formula, symmetry, case, functional, remark, result
SnS-type SnSe monolayer, -, "in a form that is relaxed from a start with the two planes slid opposite ways, and the metals close together between the chalcogens, on the polar form's lattice", LDA, not checked against measurements; it has no polar well, ΔE vs. the polar structure 341.06 meV per 4-atom cell
quartz (silica), "P3_221, trigonal", "(V(O) + C(O)) complex, M_tot = 1 μ_B at q = +3, M_tot = 0 μ_B at q = +2, metastable state at q = +2", DD-r²SCAN, one charge is never the lowest (negative U); a lower electronic state was found; the pair isn't bound at some charges; an unsure charge correction; such values missed their lab check, Franck–Condon relaxation energy in charge state +3 after a vertical transition from charge state +2 2.50 eV; Franck–Condon relaxation energy in charge state +2 after a vertical transition from charge state +3 2.27 eV
reaction AlH2(Cp)* → AlH2* + (Cp)* on Al-terminated Ni2Al3(10-11), -, -, r²SCAN+rVV10//rev-vdW-DF2, "this method puts whole depositions too far uphill; an adsorbate's ring lies on the surface, and has nearly left its metal", reaction energy with each species adsorbed separately -0.31 eV
Ni adatom on Au(100), -, -, RPBE, the same calculation in r2SCAN+rVV10 missed its lab check on metal adatoms, "Ead, free-atom reference (negative for exothermic adsorption) -3.020 eV"
uncovered β-Ga2O3 (010) surface, -, "ordered monolayer of the phosphonic acid C4H11O3P (R-PO(OH)2 → RPO3H* + H*, R = butyl, H* on a surface anion)", optB88-vdW on rev-vdW-DF2 geometries, "not checked against measurements; the uncoated surface has a lower, rebuilt form; a small difference, which magnifies errors; at one density or more, protons moved, so the layer isn't quite the equation's product; at one density or more, includes a rearrangement of the surface", differential reaction energy per molecule from 1.46 to 2.91 molecules/nm² (negative = favorable) -3.8 eV; differential reaction energy per molecule from 2.91 to 4.37 molecules/nm² (negative = favorable) -2.8 eV
bare Rh(111) surface, -, "ordered monolayer of the thiol C10H5F17S (R-SH → RS* + ½ H2, R = 1H,1H,2H,2H-perfluorodecyl)", rev-vdW-DF2, "not checked against measurements; a small difference, which magnifies errors", differential reaction energy per molecule from 2.30 to 2.68 molecules/nm² (negative = favorable) -3.2 eV; differential reaction energy per molecule from 2.68 to 3.22 molecules/nm² (negative = favorable) -2.6 eV
cubic yttrium oxide, "Ia-3, cubic", "(H(i) + Ge(Y)) complex, most stable configuration of each charge state", DD-r²SCAN, not checked against measurements, "ΔV_rel (q = +2, EF = EV) -7.3 Å^3; relaxation volume for q = +2, EF at the CBM 2.1 Å^3; min. slope of formation energy vs. (001) biaxial tensile strain across orientational variants of the defect, q = +2, EF = VBM 33 meV/%; maximum dE_f/dε over defect orientations for biaxial tensile strain in the (001) plane, q = +2, EF at the VBM 103 meV/%; dE_f/dε for uniaxial stress ∥ [110] (ε > 0 in tension, q = +2, EF = E_VBM, min. over orientations) -9 meV/%; upper limit over orientations of the formation energy vs. tensile strain slope, uniaxial stress along [110], charge +2, Fermi energy at the valence band edge 52 meV/%"
single Ir-for-Co substitution 4.1 Å under the mixed Al–Co termination of CoAl(110), -, -, RPBE on rescaled rev-vdW-DF2 geometries, the same calculation in rev-vdW-DF2 missed its lab check on pure metals, "energy to replace one cobalt atom with iridium, using solid iridium and ferromagnetic solid cobalt as reservoirs -0.67 eV"
the aqueous cleavage of the Ge-Si bond of GeH(OH)2-SiH3 (a cluster model of SiGe) by HF with H3O⁺, -, "3 further explicit waters, etchant at 1 mol/L, its parts already together, an alternative to the lowest path found, associative path", LC-ωPBE-D3(BJ)/SMD//B3LYP-D4, this method missed its lab check; ωB97M-V's barriers for Ge and SiGe are far above those from measured etch rates, "free energy of activation ΔG_act (25 °C, max. rise from reactants or any prior minimum) 186.7 kJ mol⁻¹"
V_O + 2 H near the a-Hf0.5Zr0.5O2/a-SiO2 interface, -, 1.2 angstroms inside the Hf0.5Zr0.5O2 (amorphous) from interface 1, HSE06, one site in one model; a nearby site is lower; a lower state of another sort isn't counted; a lower structure may be missing; the passivant doesn't stay bonded at the defect; its depth differs with its charge; not checked against measurements, "energy gained by binding 2 separate interstitial H atoms from 4.5 Å into a-Hf0.5Zr0.5O2 (positive if bound), EF at the top of the a-Hf0.5Zr0.5O2 valence band -2.17 eV"
germanium-I, -, "(S(Ge) + B(Ge)) complex, at the measured lattice, charge +1, atom: B with 3 Ge at 2.09 Å, part of the defect", r2SCAN, -, ground-state Bader charge of B -0.23 e
glassy GeSe, -, "one N2 molecule, at one cell's bottleneck, in a ring of 11 Ge and 5 Se atoms, centred 1.8 Å from the nearest atom of the undisturbed glass, closest contact N to Se 2.88 Å", r²SCAN on r²SCAN+rVV10 geometries, "not checked against measurements; a learned potential made the glass; the top is approximate, as no saddle converged", "permeation activation energy EP (maximum along the most favorable pathway through the glass, measured from the free gas) 1.61 eV; energy barrier for diffusion along the easiest path through the glass (highest point minus lowest-energy site) 1.11 eV"